bare rutile TiO2(110), ordered monolayer of the carboxylic acid C7H6O2 (R-COOH → RCOO* + H*, R = phenyl, H* on a surface anion), 3.49 molecules per nm², 2 per cell / optB88-vdW on rev-vdW-DF2 geometries (remark: this kind of calculation missed its lab check; sensitive to the slab's thickness; such changes were mostly too negative) / change in work function on coating (the step in the vacuum level, with no band bending): -1.70 eV
alpha-aluminum oxide, pair made of Ca at the Al position and Hf at the Al position, charge +2, spin 1, about C1 symmetry, nucleus: O with 3 Al at 1.87 to 1.94 Å, 1 O at 2.13 Å and 1 Ca at 2.14 Å, 5.83 Å from the atom with the most spin / r2SCAN on HSE06 geometries (remark: in a test radical the isotropic part was over 25% off the all-electron value) / isotropic ¹⁷O hyperfine coupling a: -41.9 MHz / axial ¹⁷O hyperfine coupling b (A∥ = a + 2b): -34.6 MHz
monoclinic hafnia, pair made of Mg at the Hf position and Ta at the Hf position, charge 0, spin 1/2, about C1 symmetry, nucleus: O with 2 Hf at 1.99 to 2.06 Å and 1 Mg at 2.01 Å, 2.77 Å from the atom with the most spin / PBEsol on HSE06 geometries (remark: this charge is never the stable one) / isotropic ¹⁷O hyperfine coupling a: -5.46 MHz / axial ¹⁷O hyperfine coupling b (A∥ = a + 2b): -10.0 MHz / quadrupole coupling eQVzz/h of ¹⁷O: 1.10 MHz / net spin on the atom (in its Voronoi cell): 0.065 electrons
adsorbate-free Mo(110), band of the Mo-C stretch of CH3 bonded to Mo and Si (mixed with the skeletal bend at Si bonded to three C and three Mo; one mode per cell) at the reacting site after the step SiHMe3 → SiMe3* + H*, in-plane cell area of 1.1 nm² / DFT (PBEsol) (remark: not checked against measurements; the product may have lower forms) / infrared intensity (per cell, field normal to the surface): 4.3 km/mol